Computed values

compound, space group, system, method, remark, result
"free-standing Hf0.5Zr0.5O2 slab (parent phase: polar orthorhombic Pca21, orientation: (100), cation layers: 6)", -, "polar axis c, Hf and Zr in alternate planes, with 2 HF taken up on each face per 26 Å² cell", LDA on r2SCAN+rVV10 geometries, not checked against measurements; the bare film is only metastable, "average adsorption energy E_ads per HF molecule, referenced to the clean slab (negative if favourable) -2.290 eV"
"initially bare Rh(111), after adsorbing 4.0 O per nm²", -, 0.75 nm² cell, r2SCAN+rVV10, r2SCAN+rVV10's magnetism here may be an artefact, number of cleaved back bonds in the supercell 0
a-InZnO (In:Zn = 1:5), -, "O atom (bonded to 4 Zn; 2.93 Å from the defect) at an O vacancy holding two H (charge 0; as two H on metals; the missing O was bonded to 4 Zn; nearest metals Zn at 1.9 Å, Zn at 1.9 Å, Zn at 2.3 Å, Zn at 2.4 Å and Zn at 3.1 Å)", LAK on r2SCAN geometries, such values missed their lab check; a learned potential made the glass, ¹⁷O C_Q 1.98 MHz
(111) face of bare aluminum, -, "ordered monolayer of the phosphonic acid C6H6F9O3P (R-PO(OH)2 → RPO3H* + ½ H2, R = 1H,1H,2H,2H-perfluorohexyl), 3.63 molecules per nm², 1 per cell", r2SCAN+rVV10 on rev-vdW-DF2 geometries, this kind of calculation missed its lab check; such changes were mostly too negative; a thicker slab binds a little more weakly, Φ_coated − Φ_uncoated -0.15 eV
"sodium-substituted bulk ZnO in the graphite-like hexagonal phase (sheets held planar, 8.33% of cations substituted, compensated by removing 4.17% of the oxygen)", -, "stress-free, one quasi-random Zn44Na4O46 cell", LDA, not checked against measurements, lattice constant a 3.410 Å; cell parameter c 4.389 Å
low quartz (SiO2), -, "S_O-Zr_Si complex, net spin 0 μB at charge 0 and 1 μB at charge -1", DD-r2SCAN, -, "ΔQ in the one-dimensional configuration coordinate diagram (0/-1) 4.45 amu^½ Å; largest atom displacement on changing charge state, 0/-1 0.39 Å"
O-vacancy defect in a-In-Ga-Zn-O of metal composition In:Ga:Zn = 2:1:2 (atomic), -, "161-atom sample no. 1, Fermi level at the conduction band minimum, against ½O2", HSE06 (relaxed in HSE06), a learned potential made the glass; not checked against measurements, formation energy at the most stable site in charge state +2 1.35 eV
Mo segregated at the Σ9 (221)[1-10] symmetric tilt grain boundary in fcc Ir, -, one solute atom per 0.89 nm², PBEsol, the same calculation in r2SCAN missed its lab check, "impurity segregation energy from substitutional solution in bulk iridium, energetically most favourable site (negative if bound) -0.19 eV"
zinc blende Ge0.5Si0.5, No. 216, "Cr_i center, ordered model, charge +1, 5 unpaired electrons", r2SCAN, -, Cr–Si distance to the 4 nearest Si neighbors 2.51 Å; k_stretch(Cr–Si) for the 4 nearest Si atoms 4.1 eV/Å²; Cr–Ge distance to the 6 nearest Ge neighbors 2.82 Å; k_stretch(Cr–Ge) for the 6 nearest Ge atoms 1.4 eV/Å²
reaction SiH2Cl2* → SiHCl2* + H* on Si-terminated CoSi2(111) precovered with 2.7 Me-amd per nm², -, "1.49 nm² cell, Me-amd: N,N'-dimethylacetamidinate", r2SCAN+rVV10//rev-vdW-DF2, the same calculation in rev-vdW-DF2 missed its lab check on clean surfaces' barriers; the layer rearranges into a lower form than its reference; the layer has a lower arrangement that the search missed, activation energy of the reverse reaction from the separately adsorbed products 1.04 eV
amorphous Ga-Zn oxide (Ga:Zn = 5:1), -, "O atom (neighbours Ga at 1.86 Å (which has 4 O), Ga at 1.91 Å (4 O), Ga at 2.06 Å (5 O); 1.6 Å from the defect) at an O vacancy (charge +2; the missing O was bonded to 2 Ga and 1 Zn; nearest metals Ga at 2.0 Å, Ga at 2.1 Å, Zn at 2.5 Å, Ga at 3.6 Å and Zn at 3.7 Å)", HSE06 on r2SCAN geometries, such values missed their lab check; a learned potential made the glass, ¹⁷O C_Q 6.22 MHz; EFG asymmetry parameter η 0.30
HfB2, P6/mmm, "dissolved Co, rich limits set by the pure elements or spontaneous vacancies, ignoring other compounds", PBEsol on r2SCAN geometries, not checked against measurements; may not be converged with the cell's size; this route is in doubt, "equilibrium activation energy for diffusion by the interstitial mechanism, relative to its most stable site (Hf-rich limit) 7.05 eV; equilibrium activation energy for diffusion by the interstitial mechanism, relative to its most stable site (B-rich limit) 6.69 eV"
quartz-type GeO2, -, "F_O-Y_Ge complex, charge -1, spin 1/2, about C1 symmetry, nucleus: Ge with 3 O at 1.77 to 1.79 Å, with the most spin", DD-PBE0 on HSE06 geometries, this charge is never the stable one; the isotropic part lacks core polarization, isotropic component of the germanium-73 hyperfine tensor -656 MHz; ⁷³Ge anisotropic hf coupling A_aniso (A∥ = A_iso + 2A_aniso) -18.6 MHz
freestanding anatase (I41/amd) TiO2 (101) slab with 6 cation layers, -, "2×1 cell, bare, doped with 2 N for O and 1 O vacancy per 39 Å² cell, dopants in the second cation layer", one-shot HSE06 on r2SCAN+rVV10 orbitals and geometries, not checked against measurements; one-shot gaps come out too wide in this compound; the k-mesh can miss a band edge, electron affinity of the surface near the dopants 4.13 eV; χ (surface far from the dopants) 4.20 eV; calculated energy gap (counting any surface states) 3.53 eV
Si(111) with each topmost Si atom capped by a single OH group, -, "gain peak (mostly the O-H stretch of OH bonded to Si) in the infrared difference spectrum (after less before, reacting groups only, field normal to the surface, 20 cm-1 line width) of the step O-H* + SiMe3(NMe2) → O-SiMe3* + HNMe2, 1.2 nm² cell", r2SCAN+rVV10, not checked against measurements; an idealized termination; the product may have lower forms, "gain in integrated IR intensity per cell, taken as that of one line of matching height 39 km/mol"
amorphous Ga-Zn oxide (Ga:Zn = 2:1), -, "O atom (neighbours Ga at 1.82 Å (which has 4 O), Zn at 1.88 Å (4 O), Zn at 1.97 Å (4 O)), defect-free, quenched sample 1, 1 eV broadening, energy scale calibrated to ZnO's measured peak", LAK with a full core hole on r2SCAN geometries, not checked against measurements; a learned potential made the glass, O K-edge absorption intensity at the top of peak 1 of 4 (as a cross section) 0.99 Mb; O K-edge XAS peak cross-section (peak 2 of 4) 0.75 Mb; maximum cross-section of the 3rd of 4 peaks in the O K-edge absorption spectrum 0.72 Mb; O K-edge XAS peak cross-section (peak 4 of 4) 0.49 Mb
"Cu/Au(100), single adatom at a close-packed step", -, -, PBEsol, the same calculation in r2SCAN+rVV10 missed its lab check on metal adatoms, "ΔE_ads at the bottom of the step, from the free atom (negative for exothermic adsorption) -3.736 eV"
TiN(001)/a-SiO2/TiN(001) (+1.7 O/nm²), -, O atom (bonded to 2 Si at 1.68 to 1.71 Å and 1 Ti at 2.54 Å; 2.3 Å from the defect's centre; 2.3 Å into the amorphous SiO2 from the electrode's outer plane) at an O vacancy (2.0 Å into the amorphous SiO2 from the electrode's outer plane) in a stack, PBEsol ΔSCF on r2SCAN geometries, atoms' shifts narrowly missed their lab check; one small model of the interface, O 1s chemical shift relative to the same atom in the absence of the defect -0.28 eV; initial-state contribution to the O 1s core-level shift relative to the same atom without the defect 0.01 eV; final-state component of the O 1s CLS vs. the same atom in the defect-free cell -0.29 eV
MgAl2O4 spinel, No. 227, Ag_i center, r2SCAN, the spin is unsure; a lower state may be missing, "on-site magnetic moment of Ag in the +3 charge state, integrated over the PAW sphere 0.74 μ_B; on-site magnetic moment of Ag in the +2 charge state, integrated over the PAW sphere 0.41 μ_B"
InF3 (01-12), -, "reaction In(acnac)3* → In vacancy + In(acnac)3(g) (acnac = 4-iminopent-2-en-2-olate) at a top In atom (originally bonded to 6 F), 1.17 nm² cell", RPBE//r2SCAN+rVV10, not checked against measurements; a state may be metastable; crowded by its periodic images, energy change on desorption of the etch product -0.37 eV
a-InGaO (In:Ga = 3:1), -, "O atom (bonded to 3 In and 1 Ga at 2.00 to 2.26 Å), defect-free, quenched sample 5", r2SCAN with semicore states, such values missed their lab check; a learned potential made the glass, ¹⁷O C_Q -0.84 MHz
clean (111) surface of platinum, -, "surface Pt atom (bonded to H and 9 Pt; level with the adsorbate-free surface's top heavy atom; one of 3 alike) beside the adsorbed product of the step GeH4 → GeH3* + H*, coverage 0.94 per nm²", RPBE ΔSCF on r2SCAN+rVV10 geometries, "its lab check passed, but had no case like this; the program warned about the relaxation's electronic state; the product may have lower forms", "Pt 4f7/2 core-level binding energy (CLBE, Fermi-level reference, aligned to one measured peak) 70.84 eV; Pt 4f7/2 BE shift from the substrate signal -0.23 eV"
ZnF2(110), -, "ligand transfer F* + HCOOH → HCOO* + HF, which hands HCOO to a top Zn atom (originally bonded to 5 F), 1.65 nm² cell", HSE06-D3(BJ)//r2SCAN+rVV10, not checked against measurements; the product has a lower form, reaction energy ΔE = E(separated products) − E(separated reactants) -0.17 eV; product desorption energy 0.57 eV
simulation model 2 of a non-crystalline SiO2 layer over non-crystalline InGaZnO4, -, Si atom (bonded to 4 O at 1.57 to 1.78 Å; 1.9 Å from the defect's centre; 5.1 Å into the amorphous SiO2 from the interface) at an O vacancy (charge +2; 5.7 Å into the amorphous SiO2 from the interface) in a stack, PBEsol ΔSCF on HSE06 geometries, atoms' shifts narrowly missed their lab check; one small model of the interface; atoms move off their sites; the frozen core made Si's shifts 12% too large in test molecules, Si 2p chemical shift relative to the same atom in the absence of the defect 2.12 eV; initial-state contribution to the Si 2p core-level shift relative to the same atom without the defect 2.25 eV; final-state component of the Si 2p CLS vs. the same atom in the defect-free cell -0.13 eV